Calculated properties

band alignment in G0W0 (on r²SCAN's bands) gives the (110) facet of AgMg2AlS4 in Pmn2_1 a G₀W₀ ionisation potential (IP) of 7.50 eV and a G0W0 electron affinity of the most stable surface of 3.18 eV. r²SCAN+rVV10 predicts that CdBe4Te5 in I-4 has a ρ of 5.34 g/cm3, an E_compound − E_competing phases of 23 meV per atom and a cohesion energy of 3.39 eV atom⁻¹. HSE predicts that CsLuZnS3 in Cmcm has a computed energy gap of 3.7 eV. r²SCAN gives V2Ga5 in P4/mbm a net spin moment of 0.0 μB/atom. r²SCAN+rVV10 gives the (001) facet of anti-ThCr2Si2-type Ce2BiO2 an E_surf of 1.2 J m-2. r²SCAN+rVV10 predicts that the (01-18) facet of ordered Ga0.5Al0.5Sb in R3m has an E_surf of 0.7 J m-2. r²SCAN gives HfGe15Te8Se8 in P1 a volume of 27 Å³ per atom. r²SCAN gives Dy3Ni2B2N3 in I4/mmm (remark: 4f moments left out) a net spin moment of 0.0 μB/atom.